AuPd2InSn2 (P-3m1), (11-20) surface plane, film 9.1 angstroms in thickness by DFT-PBEsol → near-Fermi-level density of states (DOS, window half-width ≈ 0.2 eV) 0.488 states/eV per atom
Mg5Sc4 (I4/mmm), (101) surface plane, film 8.4 angstroms in thickness by DFT (r2SCAN) → near-Fermi-level density of states (DOS, window half-width ≈ 0.2 eV) 1.436 states/eV per atom
Zr2IrP (P2_1/m), (001) surface plane, film 21.2 angstroms in thickness by DFT (LDA) → near-Fermi-level density of states (DOS, window half-width ≈ 0.2 eV) 0.736 states/eV per atom
RuInO4 (P2/c), (010) surface, 11.4 Å film by DFT-PBEsol (remark: not the ground state; doubtful: two programs disagree under PBEsol) → near-Fermi-level density of states (DOS, window half-width ≈ 0.2 eV) 0.618 states/eV per atom, maximum site-projected spin moment 1.093 μB
LaRhNiGa2 (P4/nmm) by HISS → near-Fermi-level density of states (DOS, window half-width ≈ 0.2 eV) 0.381 states/eV per atom
CoNiCu2 (R3m) by hybrid DFT (HSE06) → near-Fermi-level density of states (DOS, window half-width ≈ 0.2 eV) 0.325 states/eV per atom, spin polarization near the Fermi level -31.96 %, maximum site-projected spin moment 2.129 μB
NbPtPd4 (Cmmm), (100) surface, 5.9 Å film by DFT (r2SCAN) → near-Fermi-level density of states (DOS, window half-width ≈ 0.2 eV) 0.764 states/eV per atom
Nb2WRuO8 (Cmmm), (010) surface plane, film 3.4 angstroms in thickness by vdW-DF3-opt2 (remark: doubtful: a missing or small moment may come from starting with too little spin, or none) → near-Fermi-level density of states (DOS, window half-width ≈ 0.2 eV) 1.070 states/eV per atom
Ag4CuIn3 (P3m1), (11-20) surface, 7.7 Å film by DFT (r2SCAN) (remark: doubtful) → near-Fermi-level density of states (DOS, window half-width ≈ 0.2 eV) 0.355 states/eV per atom
Mg4MnPd5 (P4/mmm), (110) surface plane, film 6.4 angstroms in thickness by r2SCAN+rVV10 (remark: not the ground state; doubtful) → near-Fermi-level density of states (DOS, window half-width ≈ 0.2 eV) 0.466 states/eV per atom
ScHf3Te8 (C2/m), two-dimensional crystal, number of layers: 2 by HISS → near-Fermi-level density of states (DOS, window half-width ≈ 0.2 eV) 0.185 states/eV per atom
Ir2PdSi2 (P4/mbm), (100) surface plane, film 17.5 angstroms in thickness by DFT (r2SCAN) → near-Fermi-level density of states (DOS, window half-width ≈ 0.2 eV) 0.390 states/eV per atom
Sr2MgZn (Fm-3m), (110) surface plane, film 11.2 angstroms in thickness by DFT (r2SCAN) → near-Fermi-level density of states (DOS, window half-width ≈ 0.2 eV) 0.885 states/eV per atom
AlB2P2As, (100)-cut slab, film thickness ~9 Å, plane indexed on the ordered lattice, N replacing the outermost As atoms by DFT-PBEsol → near-Fermi-level density of states (DOS, window half-width ≈ 0.2 eV) 0.143 states/eV per atom
PtB (P-3m1), (11-20) surface, 7.7 Å film by DFT (r2SCAN) → near-Fermi-level density of states (DOS, window half-width ≈ 0.2 eV) 0.232 states/eV per atom
ScPd2AgGa2 (P-3m1), (11-20) surface plane, film 8.8 angstroms in thickness by hybrid DFT (HSE06) → near-Fermi-level density of states (DOS, window half-width ≈ 0.2 eV) 0.361 states/eV per atom
ScPtNiSn (F-43m), (110) surface, 9.0 Å film by hybrid DFT (HSE06) → near-Fermi-level density of states (DOS, window half-width ≈ 0.2 eV) 0.402 states/eV per atom
Y3Co (Pnma), (001) surface plane, film 6.2 angstroms in thickness by DFT-PBEsol → near-Fermi-level density of states (DOS, window half-width ≈ 0.2 eV) 1.303 states/eV per atom
IrCu, (100) film, about 11 Å thick ({111} on the underlying cubic axes), with Al for the outermost Cu by TASK → near-Fermi-level density of states (DOS, window half-width ≈ 0.2 eV) 0.786 states/eV per atom
SrRh2SiAs (I4mm) by r2SCAN+D3(BJ) → near-Fermi-level density of states (DOS, window half-width ≈ 0.2 eV) 0.511 states/eV per atom
TiAu, (100)-cut slab, roughly 14 Å in thickness, outermost Au sites occupied by Ag by DFT (r2SCAN) → near-Fermi-level density of states (DOS, window half-width ≈ 0.2 eV) 0.759 states/eV per atom, spin polarization near the Fermi level 19.50 %, maximum site-projected spin moment 1.103 μB
V5RuFe4 (P4/mmm), (110) surface plane, film 8.1 angstroms in thickness by DFT-PBEsol → near-Fermi-level density of states (DOS, window half-width ≈ 0.2 eV) 1.101 states/eV per atom, spin polarization near the Fermi level 22.70 %, maximum site-projected spin moment 0.845 μB
W3Cr (Fm-3m), (110) surface plane, film 8.7 angstroms in thickness by DFT-PBEsol (remark: doubtful) → near-Fermi-level density of states (DOS, window half-width ≈ 0.2 eV) 0.949 states/eV per atom
Ba2IrO3 (Immm), (010) surface plane, film 8.0 angstroms in thickness by DFT-PBEsol → near-Fermi-level density of states (DOS, window half-width ≈ 0.2 eV) 0.429 states/eV per atom
Y2CuAl3 (Cm), (010) surface plane, film 11.1 angstroms in thickness by DFT-PBEsol (remark: doubtful) → near-Fermi-level density of states (DOS, window half-width ≈ 0.2 eV) 0.727 states/eV per atom
CoPd3 (I4/mmm), (100) surface plane, film 3.8 angstroms in thickness by DFT-PBEsol → near-Fermi-level density of states (DOS, window half-width ≈ 0.2 eV) 1.432 states/eV per atom, spin polarization near the Fermi level -73.46 %, maximum site-projected spin moment 2.226 μB
Ti3VC2Sb2 (P3m1), (11-20) surface, 6.4 Å film by hybrid DFT (HSE06) → near-Fermi-level density of states (DOS, window half-width ≈ 0.2 eV) 0.339 states/eV per atom
BaPdP (P6_3/mmc), (11-20) surface plane, film 10.4 angstroms in thickness by DFT (r2SCAN) (remark: doubtful) → near-Fermi-level density of states (DOS, window half-width ≈ 0.2 eV) 0.730 states/eV per atom
MoPt (Pmma), (110) surface, 8.1 Å film by hybrid DFT (HSE06) → near-Fermi-level density of states (DOS, window half-width ≈ 0.2 eV) 0.590 states/eV per atom
ThNiSi (I41md), (110) surface, 7.1 Å film by DFT (LDA) → near-Fermi-level density of states (DOS, window half-width ≈ 0.2 eV) 0.974 states/eV per atom
cobalt monogermanide (CoGe) (Pnma), (100) surface plane, film 8.0 angstroms in thickness by DFT-PBEsol → near-Fermi-level density of states (DOS, window half-width ≈ 0.2 eV) 0.896 states/eV per atom, spin polarization near the Fermi level -26.04 %, maximum site-projected spin moment 0.954 μB
Rb3As2 (C2/c) by HISS → near-Fermi-level density of states (DOS, window half-width ≈ 0.2 eV) 0.973 states/eV per atom